At the r2SCAN meta-GGA level, hexagonal CuSi3Y2 (P6/mmm, No. 191) shows a bulk modulus of 106 GPa.
At the r2SCAN meta-GGA level, tetragonal InNRhSr2 (P4/mmm, No. 123) shows a bulk modulus of 64 GPa.